Simulation summary

* Ti adatom on freestanding h-BN monolayer with a one-ring, six-atom pore, 6 rim atoms each bonded to one H: r2SCAN+rVV10 (remark: not checked against measurements; an electronic state is unsure; assumes that the spin changes freely) through-plane migration barrier across the sheet from the landing site 0.64 eV
* one Ir atom on free-standing monolayer 1H-NbS2 with two S vacancies, one in each face and as close as they can be: RPBE on rev-vdW-DF2 geometries (remark: not checked against measurements; leaving the opening costs more) through-plane migration barrier across the sheet from the landing site 1.70 eV
* one Mo atom on suspended single-layer 1H-WSe₂ with a vacancy cluster of one W plus its six nearest-neighbour Se atoms: rev-vdW-DF2 on r2SCAN+rVV10 geometries (remark: not checked against measurements; the empty opening is metastable; leaving the opening costs more) through-plane migration barrier across the sheet from the landing site 0.63 eV
* single Li atom on freestanding pristine monolayer 1H-MoTe₂: r2SCAN+rVV10 (remark: not checked against measurements) through-plane migration barrier across the sheet from the landing site 1.50 eV
* one Re atom on free-standing graphene with a divacancy whose 4 rim atoms are replaced by N: rev-vdW-DF2 on r2SCAN+rVV10 geometries (remark: not checked against measurements; leaving the opening costs more) through-plane migration barrier across the sheet from the landing site 0.09 eV
* one Sr atom on free-standing pristine monolayer InSe: r2SCAN+rVV10 (remark: not checked against measurements; may not be converged; a trap on the path costs more to leave) through-plane migration barrier across the sheet from the landing site 0.85 eV
* single Au atom on freestanding monolayer 1H-WSe₂ with one W and three adjacent Se atoms removed from the upper face: r2SCAN+rVV10 (remark: not checked against measurements; leaving the opening costs more) through-layer migration barrier for an atom landing on the upper face, relative to its landing site 0.23 eV, energy barrier for penetration through the sheet from below, measured from the landing site 0.10 eV, ΔE‡ for passage through the sheet from the most stable site 0.30 eV
* one Pb atom on substrate-free monolayer 1H-WS₂ with one vacant W site: r2SCAN+rVV10 (remark: not checked against measurements; leaving the opening costs more) through-plane migration barrier across the sheet from the landing site 1.69 eV
* single gold atom on free-standing graphene with a divacancy whose 4 rim atoms alternate N, O, N, ...: HSE06+rVV10 on r2SCAN+rVV10 geometries (remark: not checked against measurements) through-plane migration barrier across the sheet from the landing site 0.88 eV
* one Ag atom on free-standing graphene with a Stone-Wales defect: RPBE on r2SCAN+rVV10 geometries (remark: not checked against measurements; the atom heals the defect) through-plane migration barrier across the sheet from the landing site 5.97 eV
* one Pd atom on free-standing monolayer 1H-MoTe2 with one Mo vacancy: HSE06+rVV10 on r2SCAN+rVV10 geometries (remark: not checked against measurements; a trap on the path costs more to leave; leaving the opening costs more) through-plane migration barrier across the sheet from the landing site 0.34 eV
* one Ir atom on freestanding graphene with a single C vacancy surrounded by 3 substitutional N atoms in place of its rim atoms: RPBE on r2SCAN+rVV10 geometries (remark: not checked against measurements; assumes that the spin changes freely; leaving the opening costs more) through-plane migration barrier across the sheet from the landing site 2.24 eV
* one Zr atom on free-standing monolayer 1H-TaS2 with one S vacancy in the upper face: rev-vdW-DF2 (remark: not checked against measurements) through-layer migration barrier for an atom landing on the upper face, relative to its landing site 2.31 eV, energy barrier for penetration through the sheet from below, measured from the landing site 2.16 eV
* one Mo atom on free-standing monolayer 1H-WS2 with a vacancy of one W and three of its S neighbours (cut from the upper face): RPBE on r2SCAN+rVV10 geometries (remark: not checked against measurements; the top is a crossing of two electronic states; assumes that the spin changes freely; leaving the opening costs more) through-layer migration barrier for an atom landing on the upper face, relative to its landing site 0.06 eV, energy barrier for penetration through the sheet from below, measured from the landing site 0.97 eV, ΔE‡ for passage through the sheet from the most stable site 0.98 eV
* single Ni atom on freestanding 1H-WSe₂ monolayer with two adjacent Se vacancies in the top Se layer: rev-vdW-DF2 on r2SCAN+rVV10 geometries (remark: not checked against measurements) through-layer migration barrier for an atom landing on the upper face, relative to its landing site 3.03 eV, energy barrier for penetration through the sheet from below, measured from the landing site 1.32 eV
* one Li atom on free-standing graphene with a four-atom vacancy (one C plus its three nearest neighbours removed) whose 6 rim atoms each carry one H: HSE06+rVV10 on r2SCAN+rVV10 geometries (remark: not checked against measurements) through-plane migration barrier across the sheet from the landing site 0.73 eV
* one Pt atom on free-standing monolayer h-BN with a four-atom hole (one N and its three neighbours) whose 6 rim atoms are replaced by O: HSE06+rVV10 on r2SCAN+rVV10 geometries (remark: not checked against measurements) through-plane migration barrier across the sheet from the landing site 0.72 eV
* single Pt atom on S-deficient freestanding monolayer GaS, one S atom removed from the top surface: r2SCAN+rVV10 (remark: not checked against measurements; the path crosses beside the opening; a trap on the path costs more to leave) through-layer migration barrier for an atom landing on the upper face, relative to its landing site 3.85 eV, energy barrier for penetration through the sheet from below, measured from the landing site 0.79 eV
* single Ti atom on freestanding pristine monolayer 1H-TaS₂: RPBE on rev-vdW-DF2 geometries (remark: not checked against measurements) through-plane migration barrier across the sheet from the landing site 3.64 eV
* one Ni atom on free-standing monolayer 1H-MoS2 with one Mo vacancy: rev-vdW-DF2 on r2SCAN+rVV10 geometries (remark: not checked against measurements; leaving the opening costs more) through-plane migration barrier across the sheet from the landing site 0.13 eV
* one ruthenium atom on a free-standing graphene sheet with a 21.8° tilt boundary of 5- and 7-membered carbon rings: r2SCAN+rVV10 (remark: not checked against measurements) through-plane migration barrier across the sheet from the landing site 4.81 eV
* Na single atom + 2 V_S2 (adjacent columns) in free-standing 1H-WS₂ monolayer: HSE06+rVV10 on r2SCAN+rVV10 geometries (remark: not checked against measurements) through-plane migration barrier across the sheet from the landing site 4.71 eV
* one Y atom on free-standing monolayer 1H-WS2 with two neighbouring empty S columns: HSE06+rVV10 on r2SCAN+rVV10 geometries (remark: not checked against measurements; a trap on the path costs more to leave) through-plane migration barrier across the sheet from the landing site 3.54 eV
* single Ni atom on Se-deficient freestanding monolayer InSe, one Se atom removed from the top surface: rev-vdW-DF2 on r2SCAN+rVV10 geometries (remark: not checked against measurements; from below, a trap on the path costs more to leave) through-layer migration barrier for an atom landing on the upper face, relative to its landing site 0.84 eV, energy barrier for penetration through the sheet from below, measured from the landing site 0.44 eV
* single Pt adatom on freestanding 1H-MoS₂ monolayer with a vertical O_S + O_S substitutional pair: HSE06+rVV10 on r2SCAN+rVV10 geometries (remark: not checked against measurements) through-plane migration barrier across the sheet from the landing site 3.22 eV
* one Hf atom on free-standing pristine monolayer 1H-NbS2: RPBE on rev-vdW-DF2 geometries (remark: not checked against measurements) through-plane migration barrier across the sheet from the landing site 3.04 eV
* one potassium atom on an unsupported 1H-MoS₂ monolayer with a pair of sulfur vacancies stacked directly above one another in the two faces: RPBE on r2SCAN+rVV10 geometries (remark: not checked against measurements) through-plane migration barrier across the sheet from the landing site 8.18 eV
* Sn adatom on suspended single-layer 1H-MoS₂ with a single Nb_Mo substitution: HSE06+rVV10 on r2SCAN+rVV10 geometries (remark: not checked against measurements) through-plane migration barrier across the sheet from the landing site 6.26 eV
* single Au atom on freestanding 1H-WS₂ monolayer with two adjacent S vacancies in the top S layer: RPBE on r2SCAN+rVV10 geometries (remark: not checked against measurements) through-layer migration barrier for an atom landing on the upper face, relative to its landing site 5.96 eV, energy barrier for penetration through the sheet from below, measured from the landing site 4.48 eV
* single Sr atom on freestanding graphene with a divacancy whose 4 edge carbons each bind a single H: r2SCAN+rVV10 (remark: not checked against measurements) through-plane migration barrier across the sheet from the landing site 3.47 eV, ΔE‡ for passage through the sheet from the most stable site 3.56 eV
* Ga single atom + 2 V_S2 (adjacent columns) in free-standing 1H-MoS₂ monolayer: rev-vdW-DF2 on r2SCAN+rVV10 geometries (remark: not checked against measurements; leaving the opening costs more) through-plane migration barrier across the sheet from the landing site 1.56 eV
* Zr single atom on suspended monolayer h-BN with a single V_N defect: RPBE on r2SCAN+rVV10 geometries (remark: not checked against measurements; a trap on the path costs more to leave) through-layer migration barrier for an atom landing on the upper face, relative to its landing site 3.02 eV, energy barrier for penetration through the sheet from below, measured from the landing site 3.01 eV